Simulation summary

Compound  Space group  Case  Method  Remark  Result
InB$_6$As$_3$Sb$_4$  No. 160  -  HSE06 hybrid DFT  -  computed band gap E$_g$ 0.00 eV
Ti$_2$WMoSe$_8$  No. 8  -  rVV10  -  formation energy -0.68 eV/atom
WPd$_2$Pt  No. 139  -  EAM (force field)  -  average volume per atom 15.8 Å3/atom
MgCdC$_2$N$_4$  No. 166  -  HSE06 hybrid DFT  -  computed band gap E$_g$ 4.26 eV
Rh$_3$AgCu$_2$Al$_2$  No. 47  uniaxially strained by +0.8% along [010]  DFT (PBEsol)  -  electronic DOS in a window of about ±0.2 eV centered on the Fermi energy 0.369 states/eV per atom; total energy per atom referenced to zero strain 0.618 meV per atom; stress along the uniaxial loading direction (positive for tension) 1.838 GPa
Y$_2$CrRu$_2$  No. 71  -  MACE-MPA-0 (machine-learned potential)  doubtful: it relaxed to a cell whose proportions differ from the given one's by over 8%  formation energy -0.18 eV/atom
Cr$_2$PdTe$_6$  No. 162  pressurized to 4 GPa  DFT-LDA  -  total magnetic moment per atom 0.54 μB/atom
BeHgZn₂Se₄  R3m  +1% uniaxial strain along [0001]  PET-OMat-S+D3(BJ) (machine-learned potential)  -  total energy per atom referenced to zero strain 0.730 meV per atom; stress along the uniaxial loading direction (positive for tension) 1.021 GPa